First-principles data

compound	space group	system	method	remark	result	observed
sodium hexafluorostannate (Na₂SnF₆)	P3̄1m, no. 162	-	r²SCAN	-	theoretical density 3.822 g/cm^3; mean nearest-neighbour distance 2.045 angstrom; unit cell dimension a 5.430 angstrom; c-axis length 4.741 angstrom; average of the 6 shortest interatomic distances from the Sn site 1.978 angstrom	Na2SnF6 (tetragonal): density 3.64 g/cm³
Na₅InO₄	C2/m, no. 12	-	MACE-MPA-0 (machine-learned potential)	-	K0 44 GPa	-
Pb₂FeNbO₆	Fm3̄m, no. 225	-	WC	not the ground state	magnetization M 0.5 Bohr magnetons per atom	-
MgCd₂O₃	P3m1, no. 156	-	r²SCAN0	-	calculated band gap Eg 2.5 eV	-
TiNbGa₆	P4/mmm, no. 123	-	r²SCAN	-	theoretical density 7.463 g/cm^3; mean nearest-neighbour distance 2.666 angstrom; unit cell dimension a 3.771 angstrom; c-axis length 8.750 angstrom; average of the 12 shortest interatomic distances from the Ga site 2.814 angstrom	-
CaMgPH	R3̄m, no. 166	biaxially strained by +1% in the (112̄0) plane	GGA-PBEsol	-	lowest zone-centre optic mode frequency (negative when imaginary) 122.0 cm^-1	-
SnGeBi₂Te₅	R3m, no. 160	-	LDA	-	formation energy -0.2 eV/atom	-
BaLaTe₂	R3̄m, no. 166	biaxially strained by -1% in the (0001) plane	HSEsol+SOC	-	calculated band gap Eg 0.0 eV	-
TiAlSb	P4/nmm, no. 129	-	HSE	-	density of states within about 0.2 eV of the Fermi energy 0.648 states/eV per atom	-
YNbN₂	P6₃/mmc, no. 194	biaxially strained by +4.5% in the (0001) plane	GGA-PBEsol	-	volume per atom 13 A^3/atom	-
Sr2InBiO6	C2/m	-	GGA-PBEsol	-	calculated band gap Eg 1.0 eV	-
HfNbCSn	P6̄m2, no. 187	-	GGA-PBEsol	without LO-TO splitting	highest optical phonon frequency at Γ 619 cm^-1	-
CrB-type YGe	Cmcm, no. 63	-	GGA-PBEsol	-	lowest zone-centre optic mode frequency (negative when imaginary) 108.6 cm^-1	-
Ti₂FeH₂	I4/mmm, no. 139	-	HISS	-	density of states within about 0.2 eV of the Fermi energy 0.139 states/eV per atom; shear modulus (VRH average) 124.7 GPa; modulus of elasticity (Hill average) 307.8 GPa; elastic stiffness coefficient c11 401.1 GPa; elastic stiffness coefficient c12 64.51 GPa; elastic stiffness coefficient c13 120.4 GPa	-
silica (SiO₂)	P6₃22, no. 182	sheared by +1.12% between the [112̄0] and [11̄00] axes	GGA-PBEsol	-	direction-averaged n(0) 1.476	unstrained SiO2 (amorphous): refractive index 1.46 (glass)
LaNiO₃	Imma, no. 74	sheared by +2.25% between the [010] and [001] axes	r²SCAN	-	mean nearest-neighbour distance 2.025 angstrom; minimum first-shell distance around Ni 1.912 angstrom; maximum distance from Ni to its first-shell neighbors 1.928 angstrom	-